Relaxed structures from a DFT study of an O vacancy near the interface of amorphous SiO2 on β-Ga2O3(-201)

They can include metastable forms and reference structures, such as a clean host or a free molecule. Learned potentials proposed many of the starting structures, and made any amorphous part.

A periodic cell (Ga60O155Si33, charge +2), relaxed in r2SCAN:
248
Lattice="10.5862 0 0 0.3246 10.5813 0 0 0 27.0751" pbc="T T T"
Ga 7.875 0.621 0.26
Ga 3.969 6.908 0.252
O 1.316 3.02 0.81
O 3.51 5.246 0.887
O 5.663 7.244 0.933
O 7.928 9.449 0.867
O 9.607 0.968 0.986
O 0.376 5.729 1.034
O 2.108 0.393 1.126
O 8.755 6.77 1.104
O 6.844 1.681 1.343
Ga 10.218 2.624 1.281
Ga 1.883 4.667 1.25
Ga 6.256 8.9 1.254
O 10.721 8.926 1.283
O 4.08 2.454 1.417
O 6.271 4.569 1.429
O 2.847 8.036 1.366
O 8.983 3.912 1.468
O 5.035 10.172 1.513
Ga 2.42 2.038 2.187
Ga 7.34 3.263 2.227
Ga 4.565 4.144 2.151
Ga 8.853 8.47 2.247
Ga 5.25 1.255 2.309
Ga 10.529 0.017 2.399
Ga 6.444 6.196 2.351
Ga 3.42 9.671 2.364
Ga 9.467 5.482 2.523
Ga 1.29 7.741 2.451
O 0.533 1.73 3.021
O 2.611 3.871 2.993
O 7.073 8.037 2.979
O 10.064 7.266 3.303
O 3.334 0.845 3.426
O 5.665 2.932 3.419
O 4.948 5.689 3.381
O 1.594 9.453 3.355
O 9.367 9.974 3.357
O 7.83 5.377 3.454
O 2.155 6.479 3.523
O 6.24 0.14 3.61
O 8.443 2.275 3.57
O 10.607 4.402 3.587
O 4.388 8.568 3.619
Ga 7.898 0.622 4.187
Ga 3.866 6.898 4.186
Ga 6.046 9.079 4.239
Ga 10.074 2.751 4.258
Ga 1.686 4.842 4.267
Ga 3.339 0.994 5.294
Ga 5.537 3.111 5.261
Ga 7.697 5.266 5.32
Ga 9.881 7.359 5.254
Ga 1.482 9.483 5.301
O 1.008 7.769 5.731
O 5.037 1.429 5.831
O 7.242 3.56 5.806
O 9.431 5.661 5.794
O 3.182 9.88 5.807
O 8.667 8.54 5.939
O 10.557 0.124 5.963
O 7.814 0.759 6.039
O 2.156 2.212 6.001
O 4.333 4.28 6.006
O 6.493 6.456 5.984
O 3.73 7.036 6.022
O 10.017 2.869 6.069
O 1.596 4.945 6.067
O 5.936 9.191 6.053
Ga 9.31 10.082 7.034
Ga 6.021 0.398 7.131
Ga 0.627 1.614 7.108
Ga 8.209 2.498 7.109
Ga 2.827 3.694 7.122
Ga 10.418 4.598 7.135
Ga 4.964 5.82 7.061
Ga 2.021 6.709 7.081
Ga 7.129 7.955 7.079
Ga 4.177 8.842 7.111
O 5.359 7.565 8.049
O 2.607 8.253 8.044
O 7.556 9.7 8.047
O 9.433 1.266 8.079
O 6.69 1.916 8.148
O 1.038 3.355 8.135
O 8.862 4.01 8.129
O 3.204 5.441 8.084
O 0.462 6.142 8.068
O 4.793 10.387 8.092
O 6.035 4.736 8.249
O 8.202 6.832 8.219
O 10.382 8.97 8.161
O 1.664 0.511 8.264
O 3.866 2.625 8.326
Ga 9.869 7.329 8.822
Ga 7.687 5.199 8.913
Ga 1.453 9.431 8.858
Ga 3.325 0.968 8.979
Ga 5.523 3.107 8.976
Ga 5.221 7.678 9.945
Ga 9.307 1.35 9.961
Ga 3.085 5.54 9.974
Ga 7.397 9.818 9.954
Ga 0.919 3.436 10.052
O 6.963 8.073 10.335
O 9.142 10.225 10.33
O 4.794 5.961 10.422
O 0.403 1.761 10.532
O 2.616 3.874 10.568
O 4.136 8.932 10.645
O 1.974 6.79 10.72
O 9.78 7.325 10.659
O 1.277 9.439 10.675
O 5.949 0.378 10.797
O 3.12 1.156 10.776
O 5.576 3.256 10.818
O 7.616 5.214 10.768
O 10.308 4.586 10.899
O 8.282 2.29 11.267
Ga 7.927 7.054 11.607
Ga 10.184 9.184 11.602
Ga 0.45 6.189 11.684
Ga 2.66 8.372 11.735
Ga 5.694 4.939 11.811
Ga 1.458 0.711 11.901
Ga 6.409 1.846 11.974
Ga 3.523 2.816 12.018
Ga 8.729 4.137 11.989
Ga 4.639 10.458 11.952
O 8.585 8.683 12.41
O 10.344 0.179 12.62
O 6.327 6.498 12.601
O 2.91 10.009 12.669
O 4.741 1.595 12.77
O 4.158 4.439 12.831
O 0.678 7.877 12.808
O 1.899 2.317 12.898
O 8.958 5.972 12.917
Ga 9.105 1.407 13.031
O 1.404 5.152 12.966
O 3.631 7.287 12.977
O 6.979 3.698 13.16
O 5.674 9.373 13.161
O 7.446 0.747 13.35
O 9.675 3.114 13.343
Ga 3.056 5.709 13.62
Ga 7.448 9.515 13.555
Ga 0.834 3.552 13.736
Ga 5.352 7.643 13.725
Si 8.424 6.583 14.418
O 7.381 7.846 14.507
Si 0.573 7.888 14.453
Si 7.011 3.869 14.83
O 0.907 9.372 14.95
O 1.672 6.826 15.008
O 9.785 7.244 15.027
O 7.836 5.25 15.149
O 0.763 4.186 15.442
O 4.837 7.234 15.412
O 7.676 2.547 15.521
O 5.527 4.01 15.482
O 9.313 0.43 15.568
O 3.163 5.168 15.676
Si 1.524 5.488 15.962
Si 0.534 10.455 16.091
O 1.216 1.141 16.259
Si 8.166 1.277 16.403
O 3.303 2.783 16.367
Si 4.22 4.104 16.412
Si 4.905 8.013 16.79
O 6.955 0.336 16.936
O 3.944 9.342 16.865
O 6.438 8.472 17.14
Si 2.197 2.002 17.254
O 0.952 5.962 17.361
O 0.531 9.599 17.453
O 9.027 1.736 17.68
O 4.538 4.556 17.942
O 4.346 7.116 18.04
Si 6.816 9.766 18.029
O 3.106 1.068 18.18
O 1.388 2.982 18.266
O 8.256 4.133 18.266
Si 3.866 10.117 18.3
Si 4.96 5.868 18.849
Si 0.24 6.281 18.784
O 9.209 6.452 18.789
O 5.42 10.117 18.837
Si 8.61 2.694 18.896
O 6.565 6.054 18.864
Si 1.038 9.225 18.951
O 8.037 9.458 19.063
Si 8.007 5.442 19.189
O 2.621 9.494 19.159
O 0.85 7.665 19.293
O 7.248 2.14 19.582
Si 0.768 3.443 19.701
O 0.633 5.053 19.741
O 9.887 2.768 19.883
O 10.574 10.051 19.887
Si 9.038 9.702 20.326
O 4.43 5.851 20.385
O 8.04 4.965 20.744
O 1.663 3.061 20.971
Si 7.039 1.516 21.07
O 8.105 0.325 21.197
O 5.525 0.97 21.227
O 9.171 8.454 21.371
O 3.38 10.279 21.734
Si 4.559 5.527 21.985
O 7.5 2.663 22.115
Si 7.439 4.28 22.089
Si 4.23 0.787 22.176
O 5.861 4.598 22.201
Si 2.449 3.34 22.35
O 3.61 2.243 22.4
O 3.176 4.785 22.415
O 0.953 8.727 22.603
Si 9.892 8.564 22.825
Si 2.231 9.747 22.819
O 4.821 6.786 22.994
O 1.22 0.545 23.282
O 8.341 4.833 23.315
O 4.785 0.335 23.629
O 1.436 3.126 23.63
O 9.333 9.912 23.56
O 9.391 7.266 23.695
O 3.165 9.145 24.003
Si 0.933 1.741 24.302
Si 8.441 6.085 24.321
Si 5.393 7.069 24.508
O 9.933 1.648 24.629
Si 4.526 9.805 24.617
O 6.919 6.51 24.671
Si 8.993 0.325 24.823
O 5.631 8.661 24.802
O 7.637 0.805 25.55
O 4.286 6.6 25.587
O 1.721 1.447 25.709
O 9.127 5.56 25.753
O 9.916 9.942 26.017
O 4.149 10.468 26.065
O 10.704 7.455 26.267
O 1.829 9.428 26.291
Si 2.324 0.22 26.555
Si 0.369 8.97 26.686
Si 9.811 6.326 26.982

A periodic cell (Ga60O155Si33), relaxed in r2SCAN:
248
Lattice="10.5862 0 0 0.3246 10.5813 0 0 0 27.0751" pbc="T T T"
Ga 4.155 6.774 0.284
Ga 8.026 0.608 0.387
Ga 10.318 2.941 0.716
O 9.808 1.15 0.866
O 3.519 5.166 0.926
O 5.868 7.163 0.896
O 8.071 9.397 0.902
Ga 1.662 5.059 1.025
O 9.124 6.546 1.087
O 2.06 0.392 1.217
O 10.766 8.909 1.234
O 1.431 3.218 1.273
O 3.102 8.007 1.318
Ga 6.391 8.843 1.324
O 6.932 1.623 1.417
O 4.114 2.372 1.487
O 6.287 4.484 1.486
O 5.128 10.099 1.505
O 9.032 3.867 1.597
Ga 4.543 4.08 2.218
Ga 1.544 7.32 2.212
Ga 0.197 0.049 2.293
Ga 5.301 1.19 2.347
Ga 7.408 3.209 2.316
Ga 9.075 8.45 2.265
Ga 2.477 2.111 2.418
Ga 6.52 6.113 2.379
Ga 3.517 9.585 2.413
Ga 9.538 5.43 2.619
O 7.215 7.98 2.975
O 0.802 1.514 3.336
O 1.729 9.277 3.28
O 9.554 10.024 3.279
O 5.055 5.661 3.438
O 10.032 7.199 3.39
O 3.499 0.726 3.457
O 5.785 2.85 3.466
O 3.02 3.638 3.487
O 7.88 5.296 3.505
O 6.38 0.073 3.629
O 8.538 2.265 3.659
O 0.159 4.398 3.662
O 4.549 8.517 3.667
O 2.303 6.497 3.754
Ga 8.048 0.583 4.165
Ga 10.236 2.685 4.187
Ga 1.869 4.785 4.278
Ga 4.015 6.875 4.275
Ga 6.206 9.022 4.262
Ga 1.545 9.394 5.167
Ga 3.409 0.917 5.301
Ga 5.574 3.067 5.269
Ga 9.944 7.291 5.269
Ga 7.752 5.205 5.356
O 1.031 7.751 5.837
O 3.208 9.818 5.838
O 5.091 1.388 5.879
O 7.269 3.524 5.882
O 9.467 5.616 5.878
O 0.061 0.009 5.993
O 7.894 0.693 6.045
O 6.562 6.408 6.041
O 8.725 8.48 5.977
O 2.26 2.127 6.087
O 10.102 2.807 6.058
O 4.43 4.241 6.101
O 1.67 4.899 6.116
O 3.827 7.016 6.114
O 6.011 9.149 6.083
Ga 9.398 10.013 7.012
Ga 6.093 0.342 7.121
Ga 0.701 1.533 7.066
Ga 8.3 2.432 7.072
Ga 2.892 3.648 7.137
Ga 10.504 4.524 7.119
Ga 5.036 5.779 7.119
Ga 2.071 6.661 7.094
Ga 7.193 7.914 7.108
Ga 4.22 8.791 7.118
O 9.507 1.205 8.072
O 3.266 5.402 8.128
O 0.527 6.069 8.129
O 5.434 7.538 8.098
O 2.675 8.188 8.118
O 7.616 9.658 8.073
O 4.852 10.338 8.118
O 6.781 1.851 8.18
O 1.101 3.3 8.162
O 8.946 3.928 8.17
O 10.403 8.94 8.243
O 1.699 0.478 8.322
O 6.095 4.705 8.326
O 8.244 6.797 8.288
O 3.921 2.595 8.389
Ga 9.931 7.269 8.829
Ga 7.773 5.131 8.915
Ga 1.504 9.384 8.854
Ga 3.376 0.926 8.978
Ga 5.602 3.045 8.972
Ga 9.343 1.338 9.917
Ga 7.421 9.818 9.941
Ga 0.951 3.416 10.038
Ga 3.122 5.52 9.982
Ga 5.26 7.668 9.959
O 6.987 8.089 10.402
O 9.144 10.247 10.4
O 4.817 5.963 10.475
O 0.406 1.764 10.584
O 2.629 3.871 10.619
O 9.814 7.305 10.683
O 4.175 8.918 10.68
O 1.31 9.421 10.691
O 5.968 0.364 10.812
O 3.142 1.137 10.792
O 5.613 3.232 10.829
O 7.658 5.194 10.787
O 2.018 6.767 10.758
O 10.353 4.571 10.926
O 8.313 2.285 11.26
Ga 7.974 7.037 11.605
Ga 10.215 9.17 11.6
Ga 0.488 6.176 11.691
Ga 2.685 8.364 11.74
Ga 5.736 4.918 11.806
Ga 1.483 0.692 11.903
Ga 6.418 1.834 11.974
Ga 3.542 2.794 12.015
Ga 8.769 4.132 11.987
Ga 4.657 10.446 11.953
O 8.645 8.648 12.462
O 10.377 0.158 12.647
O 6.369 6.472 12.629
O 2.933 9.995 12.693
O 4.758 1.581 12.79
O 4.198 4.413 12.844
O 0.697 7.859 12.825
Ga 9.123 1.405 12.919
O 1.925 2.299 12.932
O 8.974 5.95 12.944
O 1.418 5.152 13.012
O 3.65 7.278 12.993
O 6.978 3.691 13.168
O 5.696 9.373 13.179
O 7.477 0.747 13.343
O 9.685 3.098 13.35
Ga 7.475 9.514 13.538
Ga 3.093 5.682 13.591
Ga 0.843 3.534 13.74
Ga 5.38 7.635 13.711
Si 8.412 6.579 14.418
Si 0.559 7.887 14.458
O 7.378 7.851 14.527
Si 6.988 3.872 14.825
O 0.875 9.383 14.942
O 9.775 7.233 15.043
O 1.663 6.861 15.055
O 7.798 5.258 15.163
O 4.814 7.245 15.395
O 7.659 2.557 15.518
O 5.5 3.98 15.498
O 0.741 4.19 15.453
O 9.252 0.389 15.61
O 3.143 5.158 15.65
Si 1.504 5.5 15.952
Si 0.485 10.445 16.088
O 1.139 1.155 16.282
Si 8.105 1.273 16.384
O 3.237 2.788 16.41
Si 4.178 4.095 16.401
Si 4.84 8.043 16.754
O 3.89 9.384 16.837
O 6.85 0.368 16.884
O 6.367 8.496 17.131
Si 2.111 2.017 17.282
O 0.953 5.95 17.377
O 0.514 9.563 17.434
O 8.916 1.725 17.701
O 4.475 4.575 17.928
O 4.241 7.149 17.988
Si 6.741 9.806 17.988
O 3.005 1.068 18.212
O 8.138 4.164 18.167
O 1.293 2.977 18.308
Si 3.801 10.125 18.29
O 9.143 6.456 18.7
Si 4.868 5.913 18.8
O 6.472 6.125 18.779
Si 10.764 6.288 18.761
O 5.357 10.147 18.82
Si 8.468 2.743 18.853
Si 0.993 9.224 18.942
O 7.99 9.534 18.996
Si 7.906 5.482 19.084
O 2.582 9.456 19.152
O 0.753 7.676 19.306
O 7.081 2.236 19.533
Si 0.635 3.458 19.722
O 0.535 5.072 19.748
O 10.541 10.12 19.829
O 9.73 2.834 19.859
O 4.315 5.911 20.323
Si 8.989 9.815 20.25
O 7.894 4.999 20.629
Si 6.927 1.594 21.023
O 1.461 3.059 21.032
O 8.066 0.466 21.087
O 5.448 0.975 21.223
O 9.09 8.579 21.297
O 3.283 10.358 21.719
Si 4.394 5.618 21.935
Si 7.302 4.378 22.01
O 7.332 2.759 22.064
Si 4.141 0.849 22.17
O 5.738 4.748 22.168
O 3.54 2.323 22.32
O 3.028 4.83 22.334
Si 2.331 3.372 22.359
O 0.87 8.862 22.53
Si 9.812 8.703 22.752
Si 2.157 9.834 22.828
O 4.525 6.908 22.917
O 8.275 4.949 23.159
O 1.209 0.628 23.37
O 9.237 10.043 23.48
O 4.659 0.424 23.638
O 9.343 7.378 23.563
O 1.401 3.165 23.699
O 3.073 9.204 23.998
Si 8.283 6.259 24.107
O 6.756 6.71 24.211
Si 0.876 1.798 24.408
Si 5.221 7.168 24.396
O 9.874 1.658 24.696
Si 4.397 9.908 24.654
O 5.465 8.733 24.807
Si 8.965 0.291 24.87
O 8.721 5.835 25.595
O 4.323 6.539 25.565
O 7.659 0.748 25.673
O 1.579 1.541 25.866
O 9.924 9.752 25.88
O 3.713 0.035 26.065
O 0.24 7.284 26.272
O 1.8 9.454 26.308
Si 2.227 0.265 26.658
Si 9.812 6.082 26.729
Si 0.374 8.838 26.664
O 0.153 4.728 26.832

A periodic cell (Ga60O155Si33, charge +1, net moment 1 μB), relaxed in r2SCAN:
248
Lattice="10.5862 0 0 0.3246 10.5813 0 0 0 27.0751" pbc="T T T"
Ga 8.006 0.593 0.373
Ga 3.997 6.79 0.366
Ga 10.319 2.953 0.725
O 9.784 1.141 0.86
O 8.054 9.373 0.899
O 3.376 5.184 1.029
O 5.729 7.186 0.966
O 1.49 3.007 1.136
O 9.345 6.477 1.078
O 2.077 0.336 1.22
Ga 6.361 8.843 1.304
O 10.794 8.88 1.271
O 6.902 1.617 1.382
O 2.919 8.014 1.4
O 4.099 2.408 1.468
O 8.981 3.845 1.548
O 6.243 4.507 1.504
O 5.117 10.116 1.491
Ga 0.138 0.15 2.276
Ga 5.286 1.208 2.336
Ga 7.365 3.199 2.276
Ga 4.496 4.105 2.272
Ga 9.031 8.504 2.294
Ga 2.474 2.107 2.445
Ga 6.458 6.129 2.403
Ga 3.515 9.641 2.397
Ga 1.392 7.746 2.527
Ga 9.495 5.379 2.58
O 7.208 7.989 2.97
O 0.777 1.564 3.332
O 10.145 7.272 3.339
O 9.53 10.068 3.268
O 1.7 9.418 3.376
O 3.502 0.75 3.455
O 5.765 2.856 3.456
O 3.009 3.609 3.523
O 7.875 5.376 3.493
O 5.002 5.667 3.466
O 6.363 0.075 3.609
O 8.513 2.279 3.63
O 0.146 4.391 3.56
O 2.231 6.475 3.596
O 4.514 8.527 3.634
Ga 8.011 0.612 4.183
Ga 10.197 2.711 4.197
Ga 1.831 4.782 4.221
Ga 3.929 6.896 4.239
Ga 6.169 9.035 4.261
Ga 3.409 0.969 5.31
Ga 5.573 3.1 5.267
Ga 9.951 7.341 5.272
Ga 1.531 9.488 5.282
Ga 7.745 5.251 5.353
O 7.273 3.559 5.847
O 9.482 5.649 5.805
O 1.057 7.782 5.779
O 3.227 9.863 5.837
O 5.096 1.418 5.863
O 8.721 8.526 5.941
O 0.022 0.086 6.015
O 7.874 0.734 6.048
O 10.085 2.857 6.048
O 6.549 6.45 6.017
O 2.239 2.16 6.08
O 4.423 4.27 6.085
O 1.655 4.934 6.063
O 3.791 7.038 6.07
O 5.996 9.176 6.075
Ga 9.367 10.063 7.04
Ga 6.08 0.385 7.134
Ga 0.682 1.596 7.102
Ga 8.278 2.483 7.085
Ga 2.881 3.684 7.119
Ga 10.494 4.569 7.1
Ga 5.022 5.81 7.099
Ga 2.067 6.688 7.082
Ga 7.181 7.947 7.098
Ga 4.218 8.827 7.128
O 9.484 1.258 8.084
O 1.086 3.341 8.148
O 8.929 3.992 8.132
O 3.248 5.432 8.108
O 0.51 6.116 8.082
O 5.411 7.56 8.078
O 2.657 8.228 8.085
O 7.607 9.688 8.063
O 4.846 10.374 8.115
O 6.761 1.899 8.169
O 8.245 6.826 8.247
O 10.409 8.962 8.207
O 1.696 0.503 8.308
O 6.088 4.738 8.3
O 3.911 2.625 8.367
Ga 9.922 7.304 8.828
Ga 7.757 5.176 8.914
Ga 1.496 9.415 8.864
Ga 3.368 0.962 8.982
Ga 5.581 3.09 8.975
Ga 9.332 1.357 9.942
Ga 0.943 3.437 10.042
Ga 3.111 5.537 9.977
Ga 5.249 7.679 9.957
Ga 7.418 9.828 9.953
O 6.985 8.089 10.366
O 9.152 10.247 10.368
O 4.811 5.97 10.452
O 0.411 1.776 10.564
O 2.628 3.884 10.6
O 2.003 6.787 10.738
O 9.806 7.322 10.672
O 4.164 8.933 10.665
O 1.3 9.437 10.689
O 5.965 0.38 10.807
O 3.138 1.156 10.789
O 5.604 3.255 10.826
O 7.651 5.215 10.777
O 10.34 4.589 10.914
O 8.304 2.299 11.267
Ga 7.958 7.054 11.606
Ga 10.206 9.186 11.605
Ga 0.48 6.191 11.689
Ga 2.679 8.377 11.739
Ga 5.719 4.936 11.813
Ga 1.476 0.711 11.905
Ga 6.415 1.852 11.976
Ga 3.534 2.815 12.021
Ga 8.756 4.148 11.989
Ga 4.652 10.463 11.954
O 8.62 8.673 12.438
O 10.365 0.179 12.635
O 6.352 6.496 12.612
O 2.926 10.011 12.684
O 4.753 1.598 12.784
O 4.182 4.435 12.844
O 0.688 7.871 12.819
O 1.916 2.316 12.921
O 8.965 5.968 12.936
Ga 9.115 1.419 12.962
O 1.415 5.162 12.996
O 3.642 7.29 12.986
O 6.971 3.706 13.165
O 5.687 9.383 13.171
O 7.465 0.757 13.344
O 9.681 3.117 13.347
Ga 7.464 9.524 13.546
Ga 3.079 5.704 13.614
Ga 0.839 3.552 13.739
Ga 5.369 7.648 13.716
Si 8.412 6.588 14.421
Si 0.56 7.892 14.457
O 7.376 7.858 14.518
Si 6.987 3.88 14.829
O 0.881 9.387 14.937
O 1.662 6.854 15.043
O 9.775 7.244 15.039
O 7.802 5.264 15.159
O 0.741 4.197 15.449
O 4.815 7.236 15.397
O 7.658 2.559 15.51
O 5.502 3.996 15.502
O 9.266 0.408 15.589
O 3.143 5.166 15.666
Si 1.504 5.501 15.961
Si 0.494 10.452 16.084
O 1.155 1.155 16.27
Si 8.112 1.275 16.379
O 3.249 2.792 16.404
Si 4.185 4.103 16.415
Si 4.85 8.028 16.763
O 3.9 9.368 16.837
O 6.869 0.353 16.876
O 6.38 8.48 17.13
Si 2.127 2.013 17.273
O 0.942 5.954 17.377
O 0.513 9.573 17.431
O 8.927 1.728 17.691
O 4.483 4.573 17.945
O 4.258 7.14 18.006
Si 6.756 9.794 17.985
O 3.023 1.064 18.2
O 8.123 4.15 18.192
O 1.305 2.972 18.296
Si 3.813 10.12 18.284
O 9.15 6.435 18.733
Si 4.874 5.905 18.831
O 6.478 6.115 18.833
Si 10.771 6.28 18.774
O 5.371 10.139 18.813
Si 8.478 2.726 18.86
Si 1 9.222 18.936
O 8.003 9.521 18.996
Si 7.912 5.464 19.12
O 2.589 9.459 19.145
O 0.763 7.673 19.301
O 7.106 2.192 19.547
Si 0.653 3.446 19.712
O 0.564 5.06 19.752
O 10.55 10.106 19.838
O 9.747 2.823 19.856
Si 9.002 9.784 20.254
O 4.314 5.898 20.358
O 7.918 4.97 20.664
Si 6.944 1.551 21.036
O 1.486 3.024 21.014
O 8.072 0.414 21.117
O 5.459 0.94 21.231
O 9.112 8.532 21.286
O 3.31 10.279 21.73
Si 7.314 4.33 22.029
Si 4.405 5.565 21.963
O 7.352 2.713 22.081
Si 4.158 0.784 22.177
O 5.747 4.69 22.173
O 3.529 2.245 22.351
Si 2.336 3.313 22.353
O 3.042 4.766 22.36
O 0.892 8.769 22.542
Si 9.827 8.631 22.742
Si 2.175 9.753 22.825
O 4.545 6.818 22.996
O 8.259 4.897 23.205
O 1.204 0.549 23.346
O 9.279 9.971 23.491
O 4.69 0.351 23.642
O 9.303 7.331 23.562
O 1.38 3.097 23.682
O 3.089 9.149 24.014
Si 8.282 6.2 24.157
Si 0.893 1.716 24.385
O 6.743 6.578 24.393
Si 5.21 7.086 24.484
Si 4.425 9.84 24.656
O 9.913 1.547 24.761
O 5.482 8.659 24.842
Si 8.996 0.182 24.892
O 8.849 5.808 25.613
O 7.674 0.654 25.664
O 4.247 6.53 25.654
O 1.66 1.494 25.826
O 9.917 9.613 25.914
O 4.08 10.549 26.08
O 0.44 7.191 26.328
O 1.819 9.434 26.301
Si 2.269 0.223 26.654
Si 9.985 5.986 26.709
Si 0.433 8.762 26.68
O 0.255 4.599 26.805
Ga 2.313 4.138 26.951
